Calculated properties

- NiAs-type ScTe (P63/mmc), +0.75% shear strain between [1-100] and [11-20]: r²SCAN (remark: doubtful) mean Fermi velocity 2.986 10⁵ m/s
- B2 InTe: HSE06 mean Fermi velocity 8.263 10⁵ m/s
- Nb2MoRu (P4/mmm): SCAN+rVV10 (remark: doubtful) mean Fermi velocity 4.309 10⁵ m/s
- PtCu3 (Pm-3m), +3% uniaxial strain along [110]: r²SCAN (remark: doubtful) mean Fermi velocity 5.780 10⁵ m/s
- Hf2FeIn (P4/mmm): HSE12 (remark: doubtful) mean Fermi velocity 4.221 10⁵ m/s
- InBi (P-6m2), -1% uniaxial strain along [0001]: r²SCAN+D3(BJ) mean Fermi velocity 10.26 10⁵ m/s
- SnSe (Pm-3m): r²SCAN (remark: doubtful) mean Fermi velocity 6.783 10⁵ m/s
- CuSnBi (I4mm): rev-vdW-DF2 (remark: doubtful) mean Fermi velocity 8.531 10⁵ m/s
- NbRu (P4/nmm): r²SCAN (remark: doubtful) mean Fermi velocity 2.986 10⁵ m/s
- L12 Ni3Fe (Pm-3m): r²SCAN (remark: doubtful) mean Fermi velocity 3.755 10⁵ m/s
- α-Ti (P63/mmc), +4.5% shear strain between [0001] and [11-20]: r²SCAN mean Fermi velocity 2.967 10⁵ m/s, energy relative to the unstrained cell 5.757 meV/atom, shear stress 2.287 GPa
- B2 CoGa (Pm-3m), +3.6% uniaxial strain along [001], other dimensions held: r²SCAN-L mean Fermi velocity 2.717 10⁵ m/s, energy relative to the unstrained cell 8.354 meV/atom, uniaxial stress, positive in tension 6.692 GPa